1. Li3VO4 (Pmn21): r2SCAN+U crystallographic density D<sub>x</sub> 2.69 g/cc, energy above the convex hull of competing phases -152 meV/atom
2. ZrGeTe<sub>4</sub> (Cmc2<sub>1</sub>, #36): r2SCAN+D4 crystallographic density D<sub>x</sub> 6.14 g/cc, energy above the convex hull of competing phases -34 meV/atom
3. ditantalum silicide (I4/mcm, #140): DFT-PBE crystallographic density D<sub>x</sub> 13.29 g/cc, energy above the convex hull of competing phases -2 meV/atom, cohesive energy per atom 7.50 eV per atom, DOS at the Fermi level 0.52 per eV per atom [experiment: density = 13.54 g/cm³ (tetragonal, theoretical density)]
4. R8 elemental silicon (R-3, #148): DFT-r2SCAN crystallographic density D<sub>x</sub> 2.57 g/cc, energy above the convex hull of competing phases 196 meV/atom, cohesive energy per atom 4.47 eV per atom [experiment: Si (phase not stated): density = 2.33 g/cm³ (77 K), cohesive energy = 108 kcal/mol (heat of atomisation)]
5. lithium vanadium fluoride (LiVF<sub>3</sub>) (Pmn2<sub>1</sub>, #31): r2SCAN+U crystallographic density D<sub>x</sub> 3.36 g/cc
6. RbPdAuCl₄ (P1̄): DFT-r2SCAN crystallographic density D<sub>x</sub> 4.47 g/cc, energy above the convex hull of competing phases 28 meV/atom, cohesive energy per atom 2.96 eV per atom
7. yttrium tritelluride (P2<sub>1</sub>/m, #11): DFT-PBE crystallographic density D<sub>x</sub> 5.61 g/cc, energy above the convex hull of competing phases 115 meV/atom, cohesive energy per atom 3.67 eV per atom, DOS at the Fermi level 0.38 per eV per atom
8. Na<sub>2</sub>Pb(CO<sub>3</sub>)<sub>2</sub> (R-3, #148): DFT-r2SCAN crystallographic density D<sub>x</sub> 4.34 g/cc, energy above the convex hull of competing phases 25 meV/atom, cohesive energy per atom 5.06 eV per atom
9. yttrium hafnate (P1, #1): DFT-r2SCAN crystallographic density D<sub>x</sub> 7.66 g/cc, cohesive energy per atom 7.56 eV per atom
10. sodium strontium silver carbide (NaSrAgC<sub>4</sub>) (Cmcm, #63): DFT-r2SCAN crystallographic density D<sub>x</sub> 3.18 g/cc, energy above the convex hull of competing phases 282 meV/atom, cohesive energy per atom 4.99 eV per atom
11. Sr<sub>2</sub>NiTeO<sub>6</sub> (P2<sub>1</sub>/c, #14): DFT-r2SCAN crystallographic density D<sub>x</sub> 6.14 g/cc, energy above the convex hull of competing phases -35 meV/atom, cohesive energy per atom 4.89 eV per atom [experiment: Sr2NiTeO6 (monoclinic distorted perovskite, C2/m): density = 6.15 g/cm³ (X-ray density, X-ray diffraction)]
12. NaInF4 (I41/amd): DFT-r2SCAN crystallographic density D<sub>x</sub> 4.96 g/cc, energy above the convex hull of competing phases 6 meV/atom, cohesive energy per atom 4.03 eV per atom